{"formula": "an O vacancy in amorphous InGaZnO4 of low density (4.75 g/cm³)", "case": "168-atom sample no. 8", "xc": "HISS + transition-state theory with r2SCAN prefactors", "remark": "a learned potential made the glass; not checked against measurements; corrected for the glass's own relaxation; a lower path may be missing", "log10 of the defect diffusion coefficient in cm²/s for charge state +2 at 100 °C": -23.6, "log10 of the defect diffusion coefficient in cm²/s for charge state +2 at 200 °C": -19.2, "log10 of the defect diffusion coefficient in cm²/s for charge state +2 at 300 °C": -16.3, "log10 of the defect diffusion coefficient in cm²/s for charge state +2 at 400 °C": -14.3}
{"formula": "H interstitial in amorphous In-Ga-Zn-O (In:Ga:Zn = 2:3:1)", "case": "N = 174 atoms, sample 6", "xc": "HSE06 + transition-state theory with r2SCAN prefactors", "remark": "a learned potential made the glass; the activation energy is too high, to judge by measurements", "log10 of the defect diffusion coefficient in cm²/s for charge state +1 at 100 °C": -19.3, "log10 of the defect diffusion coefficient in cm²/s for charge state +1 at 200 °C": -15.6, "log10 of the defect diffusion coefficient in cm²/s for charge state +1 at 300 °C": -13.3, "log10 of the defect diffusion coefficient in cm²/s for charge state +1 at 400 °C": -11.6}
{"formula": "hydrogen interstitial (H_i) in amorphous Sn-Zn oxide with Sn:Zn = 1:1", "case": "N = 155 atoms, sample 1", "xc": "r2SCAN + transition-state theory", "remark": "a learned potential made the glass; the activation energy is too high, to judge by measurements on In-Ga-Zn oxides", "log10 of the defect diffusion coefficient in cm²/s for charge state +1 at 100 °C": -18.8, "log10 of the defect diffusion coefficient in cm²/s for charge state +1 at 200 °C": -15.2, "log10 of the defect diffusion coefficient in cm²/s for charge state +1 at 300 °C": -12.7, "log10 of the defect diffusion coefficient in cm²/s for charge state +1 at 400 °C": -11.0}
{"formula": "hydrogen interstitial (H_i) in amorphous In-Mg oxide with In:Mg = 5:1", "case": "mean over samples", "xc": "HSE06 (relaxed in HSE06) + transition-state theory with r2SCAN prefactors", "remark": "a learned potential made the glass; the activation energy is too high, to judge by measurements on In-Ga-Zn oxides", "log10 D (cm²/s) at 100 °C, EF at the CBM, with trapping in charge state -1": -18.2, "log10 D (cm²/s) at 200 °C, EF at the CBM, with trapping in charge state -1": -14.7, "log10 D (cm²/s) at 300 °C, EF at the CBM, with trapping in charge state -1": -12.4, "log10 D (cm²/s) at 400 °C, EF at the CBM, with trapping in charge state -1": -10.8}